DFT results

In experiments on unstrained WO3 (P21/c), the smallest direct gap is 3.5 eV (direct optical gap, photoelectrochemical).
Task: estimate the HSE06@PBE result for tetragonal tungstic oxide (space group P-42_1m) (applied [110]–[001] shear of +3%).
Answer: calculated minimum direct band gap 2.807 eV

Q: What does rev-vdW-DF2 give for triclinic InPS2Se2 (space group P1)?
A: The calculated minimum direct band gap is 1.730 eV.

Task: estimate the HSE06 result for cubic Cs2LiRhF6 (cesium lithium rhodium fluoride) (space group Fm-3m).
Answer: calculated minimum direct band gap 4.371 eV and median energy of optical excitations 14.75 eV

Task: estimate the HSE06@PBE result for hexagonal KSnAs (potassium tin arsenide) (space group P6_3mc) (-1% isotropic strain within the (10-10) plane).
Answer: calculated minimum direct band gap 0.691 eV